First-principles data

formula & symmetry & functional & remark & volume [Å^3/atom] \\
\hline
hexagonal In2 Sn1 Ti12 Tl1 & P-6m2, hexagonal & r²SCAN & - & 18 \\
trigonal Ga1 In3 Se2 Te2 & P3m1, trigonal & PET-OMAD-S+D3(BJ) (machine-learned potential) & - & 29 \\
cubic Mg2 Pt1 & Fm-3m, cubic & rSCAN & - & 20 \\
Ba2TiSnO6 & Pmm2 & rigid-ion Morse (force field) & doubtful & 13 \\